Computed values

Calculations on orthorhombic CuMgZn2 (Cmmm) with DFT-PBEsol (remark: doubtful: it relaxed to a cell whose proportions differ from the given one's by over 8%) yield a bulk modulus of 84 GPa.
With DFT-PBEsol, we obtain for orthorhombic HfN4Zr3 (Pmmm) a bulk modulus of 274 GPa.
With DFT-HSE06, we obtain for tetragonal copper(I) tetrabromoaluminate (CuAlBr4) (I-4) a bulk modulus of 6 GPa.
Calculations on InYSn2 (P4/mmm) with DFT-PBEsol yield a bulk modulus of 65 GPa.
Calculations on rhombohedral C4MoTa2V (R3m) with DFT-PBEsol yield a bulk modulus of 336 GPa.
With DFT-PBEsol, we obtain for tetragonal AsInS4 (I-4) a bulk modulus of 18 GPa.
With PET-OMat-S (machine-learned potential), we obtain for α-Cu4Ti a bulk modulus of 137 GPa.
With PET-MAD-S 1.6 (machine-learned potential), we obtain for rhombohedral AlBaGaPd (R3m) a bulk modulus of 59 GPa.